DFT results

Within ωB97M-V//ωB97X-D3(BJ), the gas-phase ligand exchange Ti(N(CH3)2)2Cl2 + Al(CH3)3 → Ti(N(CH3)2)2(CH3)Cl + Al(CH3)2Cl (remark: not checked against measurements) is found to have a TS enthalpy at 298 K relative to separated reactants (singlet pathway, step 1 of 2) of -22.6 kJ mol⁻¹.